First-principles data

SiH3(NMe2) adsorbed on bare rutile SnO2(110), adsorbed as the whole molecule, 0.78 per square nanometre by r2SCAN+rVV10 (remark: at best metastable, as a reacted form is lower in r2SCAN+rVV10) -> shortest N_ads–Sn_surf bond distance 2.26 Å, shortest Si_ads–O_surf bond distance 1.77 Å, largest change in Si–N bond distance upon adsorption 0.200 Å, largest change in Si–H bond distance upon adsorption 0.041 Å, largest change in C–N bond distance upon adsorption 0.038 Å